Crystal & Symmetry & Theory & Magnetic moment [μ_B/atom] \\
\hline
Cu$_2$FeAlO$_5$ & P2/c & r²SCAN+U & 0.0 \\
HgW4O12 & Im-3m & r2SCAN & 0.0 \\
Nb$_5$Fe$_3$ & Im$\bar{3}$m & r2SCAN & 0.5 \\
Au2InSn2Si3 & P63/mmc & r2SCAN & 0.0 \\
MnCrF$_7$ & Cccm & r²SCAN+U+rVV10 & 0.7 \\
Cr$_2$IrSe$_5$ & P$\bar{1}$ & r²SCAN+rVV10 & 0.7 \\
W$_4$Si$_3$ & I4/mmm & r2SCAN & 0.0 \\
Y$_2$Zn$_2$Se$_5$ & I4/mmm & r²SCAN+rVV10 & 0.0 \\